Computed values

According to TASK, Sn substituting for As (9-fold site) in CsRb3Cu2As2 [Pm] (25% Sn) has a net spin magnetisation per cell of 1 Bohr magnetons and a largest local magnetic moment (spin contribution) of 0.171 Bohr magnetons.
According to DFT (PBEsol), the (101) face of tetragonal Au5Sn4 [No. 87] (11.3 Å film) has a mean nearest-neighbour distance of 2.757 Å, a slab thickness between the outermost nuclei of 9.582 Å and a minimum interatomic distance of 2.713 Å.
At the OFR2 level, a neutral H interstitial in GeSi3C3Sn [P3m1] (48-atom cell) (remark: doubtful: the cells may differ in a second way, such as a distortion that only some of them made, so their differences needn't come from the stated change) shows a mean density of states in a window of roughly ±0.4 eV centred on E_F of 0.118 states/eV per atom.
According to optB88-vdW, tetragonal ZrTi2TaGe2 [No. 99] has a mean density of states in a window of roughly ±0.4 eV centred on E_F of 0.723 states/eV per atom.
According to DFT (PBEsol), a slab cut parallel to the (100) plane of HfAu4Ga (about 7 Å thick ({110} on the underlying tetragonal axes), with Pd for the outermost Au) has a mean density of states in a window of roughly ±0.2 eV centred on E_F of 0.465 states/eV per atom.
At the BEEF-vdW level, trigonal NbTi2Si2C5 [No. 156] shows a mean density of states in a window of roughly ±0.4 eV centred on E_F of 0.325 states/eV per atom.
According to HSE12, Hf substituting for Pd in PdTe2 [P-3m1] (1 in 9) has a mean density of states in a window of roughly ±0.4 eV centred on E_F of 0.321 states/eV per atom.
According to DFT (r2SCAN), Sn-site Sb in hexagonal SrCaNi4Sn2 [No. 187] (1 in 8) has an energy of substitution of -0.50 eV.
At the r2SCAN+D3(BJ) level, a two-dimensional (2D) nanosheet of monoclinic HfZr2S3Se3 [No. 8] (1 layer) (remark: doubtful) shows an electron affinity (EA) of 5.05 eV.
At the HISS level, the (100) face of tetragonal Zn5SeTe4 [No. 119] (8.5 Å film) shows a theoretical minimum direct energy gap of 2.827 eV.
According to r2SCAN+rVV10, the (11-20) surface of InNiO3 [R3c] (7.8 Å film) (remark: doubtful: it includes the strain energy of another functional's geometry) has a surface energy of 1.53 J/m2.
At the LDA (VWN) level, monoclinic ZnMoF6 [No. 12] shows a net magnetization of 0.25 μB/atom.
According to r2SCAN+D3(BJ), a two-dimensional (2D) nanosheet of triclinic NbSe2Cl2 [No. 2] (2 layers) has a cleavage energy of 0.28 J/m2.
At the DFT (r2SCAN) level, the (100) face of tetragonal LaZnPO [No. 129] (6.0 Å film) shows an ionization potential (IP) of 3.86 eV.
At the hybrid DFT (HSE06) level, the (11-20) surface of AgCrTe2 [R-3m] (3.9 Å film) shows a theoretical band gap of 0.00 eV.
According to rMS-RPBEl, Si-site In in trigonal CoAl6Si2 [No. 157] (1 in 12) has a mean density of states in a window of roughly ±0.4 eV centred on E_F of 0.262 states/eV per atom.
According to DFT (PBEsol), Ta-site vanadium in thoreaulite (Ta2SnO6) (12.5% V) has a theoretical largest gap near E_F of 1.128 eV and a theoretical highest occupied to lowest unoccupied eigenvalue gap of 1.128 eV.
According to GAM, orthorhombic Pb6Te3SeS2 [No. 47] has a formation enthalpy of -0.34 eV/atom.
At the r2SCAN+rVV10 level, the (110) face of thortveitite-type manganese pyroarsenate (5.2 Å film) (remark: not the ground state; doubtful: the result may have an error that comes from the set-up or the analysis) shows a largest local magnetic moment (spin contribution) of 4.291 Bohr magnetons.
According to hybrid DFT (HSE06), Si-site Bi in orthorhombic ZnSiO3 (zinc metasilicate) [No. 72] (1 in 8) has a theoretical largest gap near E_F of 2.958 eV, a theoretical highest occupied to lowest unoccupied eigenvalue gap of 1.607 eV, a net spin magnetisation per cell of 1 Bohr magnetons and a largest local magnetic moment (spin contribution) of 0.228 Bohr magnetons.
At the DFT (PBEsol) level, rhombohedral Zr2V3Cr [No. 166] shows a mean density of states in a window of roughly ±0.4 eV centred on E_F of 1.432 states/eV per atom.
According to vdW-DF-cx, tetragonal Pd4Ni [No. 139] has a mean density of states in a window of roughly ±0.2 eV centred on E_F of 1.756 states/eV per atom, a degree of spin polarisation around E_F of -36.74 % and a largest local magnetic moment (spin contribution) of 0.842 Bohr magnetons.
At the r2SCAN+rVV10+SOC level, Pt substituting for Ag in TiMo5IrAg [Pmm2] (1 in 4) shows an energy of substitution of -2.27 eV.
According to BLYP, a neutral Ir-site vacancy (site 1 of 3) in monoclinic Ir3PtGe4 [No. 6] (32-atom cell, from the pure elements) (remark: doubtful: it includes the strain energy of another functional's geometry) has a defect formation enthalpy ΔH_f of -0.28 eV.